Computed values

[a mean-field microkinetic model on rev-vdW-DF2 (worse than guessing on published processes)] Cu(acac)2–O3–H2 thermal ALD process for Cu on Cu(111), doses: 10 Pa for 2 s then 100 Pa for 10 s then 100 Pa for 10 s, with 5 s purges, acac: acetylacetonate (remark: this model missed its lab check; the precursor already loosens a ligand as it lands; the model has no sink for the precursor's carbon, so any that stays limits growth; saturation is unsure, as dense layers rebuild the surface; unlimited, CVD-like growth from an endless supply of gas, with solid C favoured): net Cu loading per cycle at T = 400 °C = 490 atoms/nm²